Formula, Symmetry, Theory, Formation enthalpy [eV/atom]
orthorhombic BeZn3SeTeS2, Pmm2, vdW-DF3-opt2, -0.71